DFT results

When As2Se3 (space group P-1) is calculated with r²SCAN+rVV10 and r²SCAN, the ⟨ħω_LO⟩ is 22 meV.
When CdAg2SiSeS3 (space group Cm) is calculated with r²SCAN, the ⟨ħω_LO⟩ is 29 meV.
When ZrCuSiAs-type ZnLaAsO is calculated with r²SCAN, the ⟨ħω_LO⟩ is 36 meV.
When MoW3Se8 (space group P-6m2) is calculated with r²SCAN+rVV10 and r²SCAN, the ⟨ħω_LO⟩ is 34 meV.
We ran r²SCAN on RbAg3S2 (space group C2/m) and found that its ⟨ħω_LO⟩ is 19 meV.
We ran r²SCAN+rVV10 and r²SCAN on Mo3Te2Se4 (space group P3m1) and found that its ⟨ħω_LO⟩ is 32 meV.
We ran r²SCAN on ZnBa2TeO6 (space group Fm-3m) and found that its ⟨ħω_LO⟩ is 55 meV.
When HfAgYS4 (space group Imma) is calculated with r²SCAN, the ⟨ħω_LO⟩ is 34 meV.
We ran r²SCAN+rVV10 and r²SCAN on AuLaBaSeS2 (space group Cmcm) and found that its ⟨ħω_LO⟩ is 24 meV.
When MgN2H6Br2 (space group Pnma) is calculated with r²SCAN+rVV10 and r²SCAN, the ⟨ħω_LO⟩ is 35 meV.
When Al3O7P (space group R3m) is calculated with r²SCAN, the ⟨ħω_LO⟩ is 97 meV.
When zinc-blende GaN (space group F-43m) is calculated with r²SCAN, the ⟨ħω_LO⟩ is 91 meV.